Task: estimate the PBEsol result for Zr2TiV6Mn3 (space group Immm) (+0.5% axial strain in the [001] direction).
Answer: density of states within about 0.4 eV of the Fermi energy 1.065 states/eV per atom, total energy per atom referenced to zero strain 0.280 meV atom⁻¹ and uniaxial stress (+ tensile, − compressive) 1.114 GPa

Q: What does PBEsol give for Nb2Sn2S7Se (space group P3m1) (at 1 GPa)?
A: The density of states within about 0.4 eV of the Fermi energy is 0.352 states/eV per atom.